{"compound": "BeMgO₂", "space_group": "No. 122", "method": "PBE0", "heat of formation [eV atom⁻¹]": -2.70}
{"compound": "V₂MgLuO₆", "space_group": "No. 7", "method": "r2SCAN+U", "heat of formation [eV atom⁻¹]": -2.96}
{"compound": "Tl2NbVO6", "space_group": "Imm2", "method": "DFT (r2SCAN)", "heat of formation [eV atom⁻¹]": -2.13}
{"compound": "PdNiRbF₅", "space_group": "No. 38", "method": "r2SCAN+U", "heat of formation [eV atom⁻¹]": -2.14}